Calculated properties

Formula & Symmetry & Method & Remark & Mixing energy relative to AlNbO4 and AlTaO4 in the Cmmm structure [meV/atom] \\
\hline
Al2TaNbO8 & Immm & HSE06 & doubtful: it includes the strain energy of another functional's geometry & 0.238 \\